Computed values

## α-Ti (P63/mmc), Zr on Ti's site
r²SCAN results
remark: the same calculation in PBEsol missed its lab check
relaxation volume ΔV_rel: 6.1 Å^3
formation energy sensitivity to equibiaxial tensile strain in the (001) plane, ∂E_form/∂ε: -59 meV/%
dE_f/dε (uniaxial stress ∥ [100], tensile ε > 0): -18 meV/%

## silver (Fm3̄m, #225), substitutional As on the Ag site at the (111) intrinsic stacking fault
r2SCAN (VASP) results
relaxation volume at a bulk-like site far from the fault plane: 2.2 Å^3

## alpha-quartz germania (P3₁21, #152), phosphorus dopant on a germanium site (PGe), ground-state configuration in each charge state
r²SCAN results
remark: not checked against measurements
relaxation volume (charge state +1, electron reservoir at the VBM): -10.4 Å^3
charge-state +1 relaxation volume, Fermi level pinned to the conduction band edge: -3.8 Å^3
strain derivative of the defect formation energy, dE_f/dε, for biaxial tension in the (001) plane, q = +1, EF at the VBM: 40 meV/%
rate of change of the formation energy with uniaxial-stress tensile strain along [100], q = +1, Fermi energy at the valence band edge, lowest value over orientations: 1 meV/%
upper limit over orientations of the formation energy vs. tensile strain slope, uniaxial stress along [100], charge +1, Fermi energy at the valence band edge: 20 meV/%

## C (Fd-3m), Co on C's site, in its lowest form at each charge
DD-r2SCAN results
relaxation volume (charge state -1, electron reservoir at the VBM): 8.7 Å^3
charge-state -1 relaxation volume, Fermi level pinned to the conduction band edge: 7.8 Å^3
strain derivative of the defect formation energy, dE_f/dε, for biaxial tension in the (001) plane, q = -1, EF at the VBM: -454 meV/%
rate of change of the formation energy with uniaxial-stress tensile strain along [110], q = -1, Fermi energy at the valence band edge, lowest value over orientations: -271 meV/%
upper limit over orientations of the formation energy vs. tensile strain slope, uniaxial stress along [110], charge -1, Fermi energy at the valence band edge: -178 meV/%

## rock salt titanium carbide, palladium dopant on a titanium site (PdTi)
GGA-PBEsol results
remark: not checked against measurements
relaxation volume ΔV_rel: 0.9 Å^3
formation energy sensitivity to equibiaxial tensile strain in the (001) plane, ∂E_form/∂ε: -24 meV/%
dE_f/dε (uniaxial stress ∥ [100], tensile ε > 0): -10 meV/%

## face-centered cubic cobalt, indium substitutional (InCo)
GGA-PBEsol results
remark: the same calculation in RPBE missed its lab check
relaxation volume ΔV_rel: 8.2 Å^3
formation energy sensitivity to equibiaxial tensile strain in the (111) plane, ∂E_form/∂ε: -179 meV/%
dE_f/dε (uniaxial stress ∥ [100], tensile ε > 0): -33 meV/%

## bixbyite indium(III) oxide (Ia3̄, #206), indium vacancy next to a lanthanum dopant on an indium site (VIn–LaIn), lowest-energy state along the hop path
r²SCAN results
remark: a rival form or path lies close; not checked against measurements
relaxation volume (charge state -3, electron reservoir at the VBM): 19.7 Å^3
charge-state -3 relaxation volume, Fermi level pinned to the conduction band edge: 3.5 Å^3

## aluminum nitride, hafnium dopant on an aluminum site (HfAl), ground-state configuration in each charge state
HSE results
remark: not checked against measurements
relaxation volume in charge state 0: 9.5 Å^3
strain derivative of the formation energy in charge state 0 under tensile biaxial strain in the (001) plane: -206 meV/%
strain derivative of the defect formation energy for uniaxial stress along [100] (tensile strain positive), charge state 0, minimum over defect orientations: -78 meV/%
dE_f/dε for uniaxial stress ∥ [100] (ε > 0 in tension, q = 0, max. over orientations): -64 meV/%

## nickel monosilicide (Pnma, #62), molybdenum dopant on a silicon site (MoSi)
r²SCAN results
point-defect relaxation volume from a 192-site supercell calculation: 4.0 Å^3
d_min(defect–Ni): 2.39 angstrom
off-center displacement of the Mo defect atom: 0.37 angstrom
Bader net charge of the molybdenum atom forming the defect: 0.74 e

## 4H-SiC (P63mc), Sb on Si's site next to a vacancy of Si, in the lowest form on its migration path
r²SCAN results
remark: a rival form or path lies close; not checked against measurements
relaxation volume (charge state +1, electron reservoir at the VBM): -1.2 Å^3
charge-state +1 relaxation volume, Fermi level pinned to the conduction band edge: -0.8 Å^3

## wurtzite BeO (P63mc), B on Be's site, in its lowest form at each charge
DD-r2SCAN results
remark: not checked against measurements
relaxation volume (charge state -3, electron reservoir at the VBM): 19.7 Å^3
charge-state -3 relaxation volume, Fermi level pinned to the conduction band edge: -4.7 Å^3
strain derivative of the defect formation energy, dE_f/dε, for biaxial tension in the (001) plane, q = -3, EF at the VBM: -632 meV/%
rate of change of the formation energy with uniaxial-stress tensile strain along [100], q = -3, Fermi energy at the valence band edge, lowest value over orientations: -335 meV/%
upper limit over orientations of the formation energy vs. tensile strain slope, uniaxial stress along [100], charge -3, Fermi energy at the valence band edge: -113 meV/%

## gallium nitride, interstitial fluorine next to a boron dopant on a gallium site (Fᵢ–B(Ga)), ground-state configuration in each charge state
r²SCAN results
remark: not checked against measurements
relaxation volume in charge state 0: 0.8 Å^3
strain derivative of the formation energy in charge state 0 under tensile biaxial strain in the (001) plane: -110 meV/%
strain derivative of the defect formation energy for uniaxial stress along [100] (tensile strain positive), charge state 0, minimum over defect orientations: -106 meV/%
dE_f/dε for uniaxial stress ∥ [100] (ε > 0 in tension, q = 0, max. over orientations): 101 meV/%

## gallium arsenide, gallium vacancy next to a boron dopant on a gallium site (VGa–BGa), lowest-energy state along the hop path
r²SCAN results
remark: this method missed its lab check
relaxation volume (charge state -3, electron reservoir at the VBM): -32.8 Å^3
charge-state -3 relaxation volume, Fermi level pinned to the conduction band edge: -86.0 Å^3

## germanium (Fd3̄m, #227), substitutional Si on the Ge site at the (111) intrinsic stacking fault, net charge 0 e
r2SCAN (VASP) results
relaxation volume at a bulk-like site far from the fault plane: -3.3 Å^3

## IGZO (P2/m, #10), interstitial fluorine next to an aluminum dopant on a gallium site (Fᵢ–Al(Ga)), ordered cation distribution, stable (not metastable) configuration for each charge state
HSE results
remark: not checked against measurements
relaxation volume (charge state -1, electron reservoir at the VBM): 3.4 Å^3
charge-state -1 relaxation volume, Fermi level pinned to the conduction band edge: -0.3 Å^3
strain derivative of the defect formation energy, dE_f/dε, for biaxial tension in the (001) plane, q = -1, EF at the VBM: -205 meV/%
strain coefficient of the formation energy for uniaxial stress along [100], tension positive, charge state q = -1, EF = VBM: -37 meV/%

## diamond cubic Si (Fd-3m), B on Si's site next to N on Si's site, in its lowest form at each charge
DD-r2SCAN results
relaxation volume (charge state -1, electron reservoir at the VBM): -30.9 Å^3
charge-state -1 relaxation volume, Fermi level pinned to the conduction band edge: -28.2 Å^3
strain derivative of the defect formation energy, dE_f/dε, for biaxial tension in the (001) plane, q = -1, EF at the VBM: 242 meV/%
rate of change of the formation energy with uniaxial-stress tensile strain along [110], q = -1, Fermi energy at the valence band edge, lowest value over orientations: 36 meV/%
upper limit over orientations of the formation energy vs. tensile strain slope, uniaxial stress along [110], charge -1, Fermi energy at the valence band edge: 191 meV/%

## corundum (aluminum oxide), interstitial calcium (Caᵢ), lowest-energy state along the hop path
GGA-PBEsol results
remark: not checked against measurements
relaxation volume (charge state +2, electron reservoir at the VBM): 22.5 Å^3
charge-state +2 relaxation volume, Fermi level pinned to the conduction band edge: 38.9 Å^3

## C-type scandia, oxygen vacancy (VO), ground-state configuration in each charge state
HSE results
remark: not checked against measurements
relaxation volume (charge state +2, electron reservoir at the VBM): 3.1 Å^3
charge-state +2 relaxation volume, Fermi level pinned to the conduction band edge: 5.7 Å^3
lower bound over defect orientations of the formation energy change per unit tensile biaxial strain in the (001) plane, charge +2, Fermi level at VBM: -45 meV/%
max. slope of formation energy vs. (001) biaxial tensile strain across orientational variants of the defect, q = +2, EF = VBM: -35 meV/%
rate of change of the formation energy with uniaxial-stress tensile strain along [110], q = +2, Fermi energy at the valence band edge, lowest value over orientations: -47 meV/%
upper limit over orientations of the formation energy vs. tensile strain slope, uniaxial stress along [110], charge +2, Fermi energy at the valence band edge: 16 meV/%

## Pt (Fm-3m), vacancy of Pt, in the lowest form on its migration path
RPBE results
remark: the same calculation in PBEsol missed its lab check
relaxation volume ΔV_rel: -6.9 Å^3

## titanium disilicide (Fddd, #70), gallium dopant on a titanium site (GaTi), a < b < c axis setting
r²SCAN results
point-defect relaxation volume from a 192-site supercell calculation: 3.3 Å^3
d_min(defect–Si): 2.63 angstrom
Bader net charge of the gallium atom forming the defect: 0.25 e

## monoclinic hafnia, iridium dopant on a hafnium site (IrHf), ground-state configuration in each charge state
r²SCAN results
remark: not checked against measurements
relaxation volume in charge state 0: -0.9 Å^3

## zinc blende Si₀.₅Ge₀.₅ (F4̄3m, #216), interstitial tantalum (Taᵢ), ordered alloy, lowest-energy configuration along the migration path
r²SCAN results
remark: not checked against measurements
relaxation volume (charge state +1, electron reservoir at the VBM): 11.9 Å^3
charge-state +1 relaxation volume, Fermi level pinned to the conduction band edge: 9.1 Å^3

## α-quartz SiO2 (P3221), interstitial H, in the lowest form on its migration path
GGA-PBEsol results
remark: not checked against measurements
relaxation volume (charge state +1, electron reservoir at the VBM): -2.7 Å^3
charge-state +1 relaxation volume, Fermi level pinned to the conduction band edge: 9.8 Å^3

## ruthenium (P6₃/mmc, #194), interstitial hydrogen (Hᵢ), most stable position, H coordination: 6 Ru
r²SCAN results
remark: rough, from a coarse k-mesh
relaxation volume ΔV_rel: 2.2 Å^3